Compound, Case, Method, IP [eV]
monoclinic gallia, "(100) facet, slab thickness = 6.1 Å", PW91, 7.09